Simulation summary

Sr5Ge2N6 [C2/c], sulfur on the nitrogen site (S_N), 8f (0.22, 0.07, 0.44) by HSE06 -> transition level above valence band (+1/-1) 2.10 eV, transition level below conduction band (+1/-1) 0.41 eV
SrCu2GeSe4 [Ama2], Ge vacancy by HSE06 (remark: further charges may be stable) -> transition level above valence band (+2/-1) 0.59 eV, transition level below conduction band (+2/-1) 1.11 eV, transition level above valence band (-1/-2) 1.05 eV, transition level below conduction band (-1/-2) 0.65 eV, transition level above valence band (-2/-3) 1.61 eV, transition level below conduction band (-2/-3) 0.09 eV
Sr2YSbO6 [P2_1/c], lithium on the strontium site (Li_Sr) by DD-RSH-CAM -> transition level above valence band (+1/0) 1.57 eV, transition level below conduction band (+1/0) 5.76 eV, transition level above valence band (0/-1) 2.00 eV, transition level below conduction band (0/-1) 5.32 eV
wurtzite GaN [P63mc], C on N's site next to S on N's site by r2SCAN -> transition level above valence band (+1/0) 0.12 eV